transition-state theory on RPBE with r2SCAN+rVV10's prefactor run on Ir/Cu(110) (single adatom, 3% biaxial tensile strain) (remark: not checked against measurements; the adatom is metastable, as it's lower once it enters or rearranges the surface) finished: per-path rate constant for hopping in the lowest-barrier direction at 25 °C = 29000 s⁻¹, per-path rate constant for hopping in the lowest-barrier direction at 100 °C = 1.1e+06 s⁻¹, per-path rate constant for hopping in the lowest-barrier direction at 250 °C = 6.8e+07 s⁻¹, per-path rate constant for hopping in the lowest-barrier direction at 400 °C = 6.7e+08 s⁻¹
transition-state theory on RPBE with r2SCAN+rVV10's prefactor run on Co/Ru(0001) (single adatom, 1.5% biaxial tensile strain) (remark: not checked against measurements) finished: per-path rate constant for hopping in the lowest-barrier direction at 25 °C = 7e+07 s⁻¹, per-path rate constant for hopping in the lowest-barrier direction at 100 °C = 6e+08 s⁻¹, per-path rate constant for hopping in the lowest-barrier direction at 250 °C = 7e+09 s⁻¹, per-path rate constant for hopping in the lowest-barrier direction at 400 °C = 2.7e+10 s⁻¹
transition-state theory on r2SCAN+rVV10 with RPBE's prefactor run on single Cu adatom on fcc Co(100) (remark: this method missed its lab check on barriers) finished: per-path rate constant for hopping in the lowest-barrier direction at 25 °C = 90000 s⁻¹, per-path rate constant for hopping in the lowest-barrier direction at 100 °C = 2.9e+06 s⁻¹, per-path rate constant for hopping in the lowest-barrier direction at 250 °C = 1.5e+08 s⁻¹, per-path rate constant for hopping in the lowest-barrier direction at 400 °C = 1.3e+09 s⁻¹
transition-state theory on PBEsol with r2SCAN+rVV10's prefactor run on a single Rh adatom on Si(111), with one H on each top Si atom (remark: the same calculation in r2SCAN+rVV10 missed its lab check on barriers; it lies within the top layers, so is no ordinary adatom) finished: per-path rate constant for hopping in the lowest-barrier direction at 25 °C = 8.9e-09 s⁻¹, per-path rate constant for hopping in the lowest-barrier direction at 100 °C = 0.00013 s⁻¹, per-path rate constant for hopping in the lowest-barrier direction at 250 °C = 7.2 s⁻¹, per-path rate constant for hopping in the lowest-barrier direction at 400 °C = 3100 s⁻¹
transition-state theory on r2SCAN+rVV10 with PBEsol's prefactor run on single adatom of Mo on the Pt(111) substrate capped with one pseudomorphic Ag layer (remark: not checked against measurements; the slab's magnetism may be an artefact; the added element's arrangement is assumed; only a scale, as the barrier is under 3 kT) finished: per-path rate constant for hopping in the lowest-barrier direction at 25 °C = 3.2e+11 s⁻¹, per-path rate constant for hopping in the lowest-barrier direction at 100 °C = 4.3e+11 s⁻¹, per-path rate constant for hopping in the lowest-barrier direction at 250 °C = 5.9e+11 s⁻¹, per-path rate constant for hopping in the lowest-barrier direction at 400 °C = 7.1e+11 s⁻¹
transition-state theory on PBEsol with r2SCAN+rVV10's prefactor run on single Ru adatom on the Ta_0.75W_0.25 top layer of Ta(110) (remark: not checked against measurements; the added element's arrangement is assumed) finished: per-path rate constant for hopping in the lowest-barrier direction at 25 °C = 7.4e-06 s⁻¹, per-path rate constant for hopping in the lowest-barrier direction at 100 °C = 0.023 s⁻¹, per-path rate constant for hopping in the lowest-barrier direction at 250 °C = 230 s⁻¹, per-path rate constant for hopping in the lowest-barrier direction at 400 °C = 37000 s⁻¹
transition-state theory on RPBE with r2SCAN+rVV10's prefactor run on a single Ru adatom on two layers of pseudomorphic Pd on W(110) (remark: not checked against measurements; the adatom is metastable, as it's lower once it enters or rearranges the surface; the added element's arrangement is assumed) finished: per-path rate constant for hopping in the lowest-barrier direction at 25 °C = 2.5 s⁻¹, per-path rate constant for hopping in the lowest-barrier direction at 100 °C = 690 s⁻¹, per-path rate constant for hopping in the lowest-barrier direction at 250 °C = 420000 s⁻¹, per-path rate constant for hopping in the lowest-barrier direction at 400 °C = 1.4e+07 s⁻¹
transition-state theory on r2SCAN+rVV10 run on single adatom of Ru on the Mo(110) substrate capped with one pseudomorphic Ag layer (remark: not checked against measurements; the clean slab's structure differs between functionals; the added element's arrangement is assumed) finished: per-path rate constant for hopping in the lowest-barrier direction at 25 °C = 2.3e+07 s⁻¹, per-path rate constant for hopping in the lowest-barrier direction at 100 °C = 2.4e+08 s⁻¹, per-path rate constant for hopping in the lowest-barrier direction at 250 °C = 3.3e+09 s⁻¹, per-path rate constant for hopping in the lowest-barrier direction at 400 °C = 1.4e+10 s⁻¹